First-principles data

InGaZnO4 in non-crystalline form, reaction Ga-O + NH3 → Ga-NH2 + H-O of one molecule with one Ga-O bond, at one 1.84 Å bond picked as typical, with the attacked Ga bonded to 4 O, and the leaving O to 2 Ga and 1 Zn at angles of 118° and 122° to the bond, at the transition state; r²SCAN+rVV10 (remark: a learned potential made the glass; other bonds change too; the attacked bond doesn't fully break); attacked-Ga Bader charge 1.89 e; Bader charge on the leaving O atom -1.30 e; Bader effective charge of the N atom originating from the molecule -1.41 e; Bader charge on the transferred H atom 0.64 e